DFT results

According to MS2, Hf3Fe3Pb2Ge (P-6, no. 174) (remark: doubtful: it includes the strain energy of another functional's geometry) has a formation energy referenced to the P-62m phases of HfFeGe and HfFePb of -47.29 meV atom⁻¹.